Task: estimate the r²SCAN+rVV10 result for Bi14O16(SO2)(SO4)4 in C2.
Answer: heat of formation -1.45 eV/atom

Task: estimate the r²SCAN+rVV10 result for AgBi in P6_3/mmc.
Answer: heat of formation 0.12 eV/atom

Task: estimate the DFT-r2SCAN result for Co5SiB2 in I4/mcm.
Answer: heat of formation -0.25 eV/atom

Task: estimate the DFT-r2SCAN result for Y6MgSi2Se14 in P3.
Answer: heat of formation -1.68 eV/atom

Measurements on Li2O (Fm-3m) find a formation enthalpy of -596.9 kJ/mol (298 K).
Task: estimate the r²SCAN+rVV10 result for alpha-Li2O.
Answer: heat of formation -2.00 eV/atom

Task: estimate the DFT-r2SCAN result for KSrCeSbO6 in F-43m.
Answer: heat of formation -2.64 eV/atom

Q: What does DFT-r2SCAN give for MgRh2P in Pnma?
A: The heat of formation is -0.79 eV/atom.

Q: What does DFT-r2SCAN give for BaMn2As2 in I4/mmm?
A: The heat of formation is -0.99 eV/atom.

Task: estimate the DFT-r2SCAN result for Fe5Pd7 in P4/mmm.
Answer: heat of formation -0.13 eV/atom

Task: estimate the HSEsol result for Rb2SiTe4 in P2_1/c.
Answer: heat of formation -0.67 eV/atom

Task: estimate the r²SCAN+rVV10 result for NaZnAs in P4/nmm.
Answer: heat of formation -0.53 eV/atom

Q: What does DFT-r2SCAN give for HfNbSn in I4/mmm?
A: The heat of formation is -0.35 eV/atom.

Q: What does DFT-r2SCAN give for NbVO5 in Pnma?
A: The heat of formation is -2.73 eV/atom.

Task: estimate the r²SCAN+rVV10 result for Mg4TeSe3 in I-42m.
Answer: heat of formation -1.33 eV/atom

Experimentally, LiNbO3 (R3c) has a formation enthalpy of -1338 kJ/mol.
Q: What does DFT-r2SCAN give for ilmenite LiNbO3?
A: The heat of formation is -2.77 eV/atom.

Q: What does r²SCAN0 give for GeMoO4 in I4_1md?
A: The heat of formation is -1.93 eV/atom.